crystal; space group; theory; calculated E_gap [eV]; experimental value
ZnHfN2; P3m1; hybrid DFT (HSE06); 3.4; -
ordered Ge0.2Si0.8C; P63mc; DD-RSH-CAM with spin-orbit coupling; 3.2; -
Sr3WO6; P21/c; DD-RSH-CAM with spin-orbit coupling; 5.9; -
Mg7RuMo16O56; P1; hybrid DFT (HSE06); 2.5; -
Sc2Ge3Cl; Cmcm; r²SCAN+rVV10; 0.0; -
BeSiSb2; I-42d; hybrid DFT (HSE06); 0.9; -
GaSe; P-3m1; hybrid DFT (HSE06); 1.5; GaSe (phase not stated): band gap = 2.03 eV
Pb2Se3; C2/m; r²SCAN+rVV10; 0.0; -
AlSeF7; P-1; rev-vdW-DF2; 5.1; -
Th2N2Po; I4/mmm; hybrid DFT (HSE06); 2.0; -
Sr7Sc16CrSe32; P-1; HSEsol; 1.5; -
LiAc2NbO6; P21/c; G0W0 with spin-orbit coupling; 5.5; -